Calculated properties

Compound & Symmetry & Theory & Remark & Result & experimental value \\
\hline
LuRu₂ & Fd3̄m, #227 & r2SCAN meta-GGA & - & density 12.27 g/cm³; energy above competing phases 38 meV/atom; cohesive energy 6.00 eV/atom; states at Fermi level 0.84 per eV per atom & - \\
Na₂VF₄ & Cmmm, #65 & r2SCAN meta-GGA & - & net moment 0.00 μB/atom & - \\
CsSrSbSe₄ & P2₁, #4 & r2SCAN+rVV10 & - & energy of formation -1.16 eV/atom & - \\
KTlPbBr₄ & Imma, #74 & r2SCAN meta-GGA & - & energy of formation -1.27 eV/atom & - \\
CoFeF6 & P2/c & r2SCAN+U & - & density 3.84 g/cm³; energy above competing phases 2 meV/atom & - \\
Hg2TaBr6 & P-1 & HSE06 hybrid DFT & - & theoretical band gap 1.75 eV & - \\
ordered Hf₀.₈Zr₀.₂O₂ & R3̄m, #166 & r2SCAN meta-GGA & - & net moment 0.00 μB/atom & - \\
Sc2CrBe3 & P63/mmc & r2SCAN meta-GGA & - & shear modulus 57 GPa; Young's modulus 140 GPa & - \\
TaOs₃ & P6₃/mmc, #194 & DFT (PBE) & - & volume 15.2 Å³/atom & - \\
YIrGe₂ & Immm, #71 & r2SCAN meta-GGA & - & energy of formation -0.88 eV/atom & - \\
Sr2ZnN2 & I4/mmm & r2SCAN meta-GGA & - & density 4.70 g/cm³; energy above competing phases -149 meV/atom; cohesive energy 3.65 eV/atom & - \\
FeSbF₆ & R3̄, #148 & r2SCAN+U & - & density 4.07 g/cm³ & - \\
NaAuSb & Pnma, #62 & PBE0 & - & volume 23.9 Å³/atom & - \\
Cu₂ZnTiS₄ & I4̄, #82 & r2SCAN with spin-orbit coupling & - & spin splitting at the valence edge in r2SCAN 23 meV; spin splitting at the conduction edge in r2SCAN 0.000 meV; Rashba coefficient of the conduction edge in r2SCAN 0.01 eV Å; valley splitting of the valence edge in r2SCAN 23 meV & - \\
RbBrF4 & I4/mcm & r2SCAN+rVV10 & - & net moment 0.00 μB/atom & - \\
NaNO₃ & R3m, #160 & DFT (PBE) & - & density 2.17 g/cm³; energy above competing phases 35 meV/atom; cohesive energy 4.06 eV/atom & NaNO3 (R-3c): density 2.26 g/cm³ (293 to 298 K), cohesive energy 1795.4 kJ/mol (298 K) \\
BaCu₂SnSe₄ & Ama2, #40 & DFT (PBE) & - & net moment 0.00 μB/atom & - \\
half-Heusler LiMgSb & F4̄3m, #216 & HSE06 hybrid DFT & - & net moment 0.00 μB/atom & - \\
V₃Os₅Si & P6̄, #174 & r2SCAN meta-GGA & - & energy of formation -0.11 eV/atom & - \\
KSbSe2 & C2/c & HSEsol & - & theoretical least direct gap 1.82 eV; theoretical band gap with spin-orbit coupling 1.67 eV; density 4.15 g/cm³; energy above competing phases -21 meV/atom & - \\
NbTeSCl₂ & Cm, #8 & r2SCAN+rVV10 & - & density 4.41 g/cm³; energy above competing phases 86 meV/atom; cohesive energy 4.09 eV/atom & - \\
elpasolite Cs₂NaInF₆ & - & DFT (PBE) & - & density 4.60 g/cm³; energy above competing phases -42 meV/atom; cohesive energy 3.92 eV/atom & density 4.87 g/cm³ (K2NaCrF6 type, X-ray density) \\
PdBrF & P3m1, #156 & r2SCAN+rVV10 & - & energy of formation -0.88 eV/atom & - \\
K₅Co₂F₁₂ & C2/m, #12 & r2SCAN+U & the magnetic order is undecided & net moment 0.05 μB/atom & - \\